r2SCAN+rVV10 run on hydroxylated (101) surface of α-cristobalite SiO2, 4.9 OH nm⁻², all single silanols, reaction O-V(NEtMe)3* → O-V(NEtMe)(NMeCHMe)* + HNEtMe (hydrogen transfer between ligands; following O-H* + V(NEtMe)4 → O-V(NEtMe)3* + HNEtMe; the grafted V is bonded to one O of the surface), surface supercell of 1.63 nm² finished: product-state bond length of the newly formed V–C bond = 2.04 Å